Calculated properties

Q: What does LAK on r2SCAN geometries give for ZnO (P63mc) with Mo on 2.08% of the Zn sites (8.8×10²⁰ cm⁻³) (periodic array of neutral dopants, at the undoped r2SCAN lattice, no spin-orbit coupling) (remark: not checked against measurements)?
A: The mean energy of the second-lowest majority-spin Mo d level in the conduction band (above the valence band edge) is 3.51 eV, the bottom of the second-lowest majority-spin Mo d level in the conduction band (above the valence band edge) is 3.23 eV, the top of the second-lowest majority-spin Mo d level in the conduction band (above the valence band edge) is 3.86 eV, the filling of the second-lowest majority-spin Mo d level in the conduction band is 0.0 % and the share on Mo of the second-lowest majority-spin Mo d level in the conduction band is 47 %.

Q: What does r²SCAN give for ZnO (hexagonal, P63mc) with 6.25% Mo occupancy on the Zn site (2.6×10²¹ cm⁻³) (regularly spaced neutral dopants, constrained to the pristine r2SCAN cell, no SO coupling) (remark: not checked against measurements)?
A: The mean energy of the second-lowest majority-spin Mo d level in the conduction band (above the valence band edge) is 2.86 eV, the bottom of the second-lowest majority-spin Mo d level in the conduction band (above the valence band edge) is 2.50 eV, the top of the second-lowest majority-spin Mo d level in the conduction band (above the valence band edge) is 3.16 eV, the filling of the second-lowest majority-spin Mo d level in the conduction band is 68 % and the share on Mo of the second-lowest majority-spin Mo d level in the conduction band is 65 %.

Q: What does TASK on r2SCAN geometries give for ZnO (hexagonal, P63mc) with 2.78% Mo occupancy on the Zn site (1.2×10²¹ cm⁻³) (periodically repeated neutral impurity with 3m point symmetry, at the pure host's r2SCAN lattice constants, SOC not included) (remark: not checked against measurements; dopant states pin the Fermi level, so the carrier count is an estimate)?
A: The mean energy of the second-lowest majority-spin Mo d level in the conduction band (above the valence band edge) is 3.72 eV, the bottom of the second-lowest majority-spin Mo d level in the conduction band (above the valence band edge) is 3.53 eV, the top of the second-lowest majority-spin Mo d level in the conduction band (above the valence band edge) is 4.04 eV, the filling of the second-lowest majority-spin Mo d level in the conduction band is 0.0 % and the share on Mo of the second-lowest majority-spin Mo d level in the conduction band is 58 %.